First-principles data

crystal & space group & case & theory & V_PBEsol [Å^3/atom] & E_form at the PBEsol level [eV per atom] \\
\hline
HfTaC2 & No. 166 & compare: mixture & GGA-PBEsol & 11.52 & -0.878 \\
LiCa2Si2 & C2/m & compare: mixture & GGA-PBEsol & 21.71 & -0.459 \\
KPaO3 & Pm-3m & compare: elements & GGA-PBEsol & 16.33 & -3.155 \\
X2-Sc2SiO5 & No. 15 & compare: mixture & GGA-PBEsol & 11.62 & -3.353 \\